Simulation summary

With GW (G0W0@r2SCAN), we obtain for a neutral copper-on-sulfur antisite defect (CuS) in ordered CsCuS0.5Se0.5 in No. 38 (36 atoms per supercell) a calculated gap between filled and empty levels of 1.583 eV.
Calculations on CuPd6Ba2P in No. 166 with DFT-HSE06 yield a calculated band gap of 0.00 eV.
With TASK, we obtain for an indium substitutional on hafnium (InHf) in a sheet of HfSHBr (1 of 9 replaced) (remark: doubtful) a work function of 6.75 eV.
Calculations on Al4CdSb4S in No. 160 with SevenNet-0 (machine-learned potential) yield an elastic constant C44 of 14.83 GPa, a Poisson's ratio (Hill average) of 0.344, a longitudinal speed of sound in a polycrystal of 4.109 km/s, a transverse speed of sound in a polycrystal of 2.006 km/s and an elastic Debye temperature of 217.3 K.
Calculations on the (100) face of CdCs2GeTe4 in No. 121 (film thickness 4.5 Å) with DFT-HSE06 yield a surface energy of 0.16 J/m².
Calculations on PdCo4Mn in No. 10 with DFT-PBEsol yield a longitudinal speed of sound in a polycrystal of 5.750 km/s, a transverse speed of sound in a polycrystal of 3.092 km/s and an elastic Debye temperature of 454.3 K.
With B3LYP, we obtain for a cadmium substitutional on gold (CdAu) in NbAu3Te4 in No. 215 (1 of 12 replaced) a net spin moment of the cell of 1 μB and a largest spin moment on one atom of 0.426 μB.
With DFT-r2SCAN, we obtain for YAgZrS4 in Imma a hole mass (harmonic mean over directions) of 0.443 m_e and a median energy of the optical transitions of 4.727 eV.